{"compound": "trigonal Tl2LiMnH6", "space_group": "#164", "method": "DFT-HSE06", "formation energy from the elements [eV per atom]": 0.12}
{"compound": "orthorhombic HfTiIr4Ga2", "space_group": "#65", "method": "SOGGA", "formation energy from the elements [eV per atom]": -0.81}
{"compound": "monoclinic Cs4Pb4I3Cl9", "space_group": "#6", "method": "DFT-PBEsol", "formation energy from the elements [eV per atom]": -1.47}
{"compound": "RhCo2NiAl4", "space_group": "R-3m", "method": "vdW-DF2", "remark": "doubtful: it includes the strain energy of another functional's geometry", "formation energy from the elements [eV per atom]": -0.67}
{"compound": "monoclinic TiV3Pd8", "space_group": "#12", "method": "DFT-r2SCAN", "formation energy from the elements [eV per atom]": -0.37}
{"compound": "trigonal MgScIr2Ga2", "space_group": "#164", "method": "optB88-vdW", "remark": "doubtful: it includes the strain energy of another functional's geometry", "formation energy from the elements [eV per atom]": -0.63}
{"compound": "Zr4AgAu3Zn8", "space_group": "Imm2", "method": "r²SCAN+rVV10+SOC", "remark": "doubtful: it includes the strain energy of another functional's geometry", "formation energy from the elements [eV per atom]": -0.38}
{"compound": "monoclinic La3In2Ga2", "space_group": "#12", "method": "BLYP", "remark": "doubtful: it includes the strain energy of another functional's geometry", "formation energy from the elements [eV per atom]": -0.51}